Calculated properties

[r²SCAN with HSE06 band edges] Ba3MgNb2O9 (barium magnesium niobate) (P-3m1), interstitial H, in the growth regime where the defect forms most readily (remark: further charges may be stable): formation energy with Fermi level in mid gap = 0.48 eV